{"formula": "Mo(110) (clean surface)", "case": "surface Mo atom (bonded to 10 Mo, and to 3 C of the adsorbate; 0.2 Å above the adsorbate-free surface's top heavy atom) beside the adsorbed product of the step Pt(MeCp)Me3 → Pt(MeCp)Me2* + Me*, surface concentration Γ = 0.89 nm⁻²", "xc": "RPBE ΔSCF on r²SCAN+rVV10 geometries", "remark": "its lab check passed, but had no case like this; the product may have lower forms", "BE(Mo 3d5/2) relative to the Fermi edge with single-line experimental calibration [eV]": 227.85, "Mo 3d5/2 core-level shift with respect to the substrate line [eV]": -0.05}
{"formula": "metal-insulator-metal stack (amorphous Al2O3, Mo(110) electrodes, O excess of 6.2 atoms/nm²)", "case": "mean line of the regular Mo atoms inside the electrode in a stack", "xc": "r²SCAN ΔSCF", "remark": "one small model of the interface; the stack has a lower, rebuilt form", "Mo 3d5/2 XPS peak position in binding energy (EF = 0, calibrated to one measured peak) [eV]": 228.07}